{"compound": "C14H9ClF2O2S", "space_group": "P-1", "method": "r2SCAN+rVV10 shifted to the HSE06 gap", "index of refraction at 589 nm approximately perpendicular to the bc-plane": 1.61, "n (λ = 589 nm, E at 34° to c)": 1.87, "refractive index at 589 nm in a direction 26° from the b axis": 1.92}
{"compound": "Yb2Si5N8", "space_group": "Cc", "method": "r2SCAN shifted to the HSE06 gap", "index of refraction at 589 nm approximately perpendicular to the bc-plane": 2.24, "n (λ = 589 nm, E at 8° to c)": 2.32, "refractive index n_b at 589 nm": 2.32}
{"compound": "BaCu2O2", "space_group": "I41/amd", "method": "r2SCAN shifted to the HSE06 gap", "refractive index perpendicular to the c axis at 589 nm": 2.39, "refractive index along the c axis at 589 nm": 2.34}
{"compound": "Hg2Co3O8", "space_group": "No. 2", "method": "r2SCAN+U shifted to the HSE06 gap", "n (λ = 589 nm, E at 18° to c)": 3.26, "real part of the refractive index at 589 nm with the electric field 33° off the a axis": 3.66, "refractive index at 589 nm in a direction 46° from the b axis": 4.05}
{"compound": "AgPd2F5", "space_group": "C2/m", "method": "r2SCAN shifted to the HSE06 gap", "n (λ = 589 nm, E at 26° to c)": 1.93, "refractive index n_b at 589 nm": 1.96, "real part of the refractive index at 589 nm with the electric field 50° off the a axis": 2.03}
{"compound": "brannerite-type manganese metavanadate", "method": "r2SCAN+U shifted to the HSE06 gap", "n (λ = 589 nm, E at 6° to c)": 2.55, "refractive index n_b at 589 nm": 2.56, "index of refraction at 589 nm approximately perpendicular to the bc-plane": 2.95}
{"compound": "HgInSCl", "space_group": "R3m", "method": "r2SCAN+rVV10 shifted to the HSE06 gap", "refractive index perpendicular to the c axis at 589 nm": 2.80, "refractive index along the c axis at 589 nm": 2.91}
{"compound": "C5H6BrClN4", "space_group": "No. 15", "method": "r2SCAN+rVV10 shifted to the HSE06 gap", "refractive index n_b at 589 nm": 1.72, "n (λ = 589 nm, E at 19° to c)": 1.94, "real part of the refractive index at 589 nm with the electric field 34° off the a axis": 1.99}
{"compound": "LaHAt2", "space_group": "No. 194", "method": "r2SCAN shifted to the HSE06 gap + spin-orbit coupling", "refractive index perpendicular to the c axis at 589 nm": 2.61, "refractive index along the c axis at 589 nm": 2.62}
{"compound": "C11H19NO", "space_group": "No. 2", "method": "r2SCAN+rVV10 shifted to the HSE06 gap", "n (λ = 589 nm, E at 34° to c)": 1.55, "refractive index at 589 nm in a direction 53° from the b axis": 1.63, "real part of the refractive index at 589 nm with the electric field 17° off the a axis": 1.88}
{"compound": "C6H12N2O8S3Zn", "space_group": "No. 4", "method": "r2SCAN+rVV10 shifted to the HSE06 gap", "real part of the refractive index at 589 nm with the electric field 41° off the a axis": 1.73, "refractive index n_b at 589 nm": 1.80, "n (λ = 589 nm, E at 36° to c)": 2.00}
{"compound": "Mg6ZnVO8", "space_group": "No. 123", "method": "r2SCAN+U shifted to the HSE06 gap", "refractive index perpendicular to the c axis at 589 nm": 1.85, "refractive index along the c axis at 589 nm": 1.82}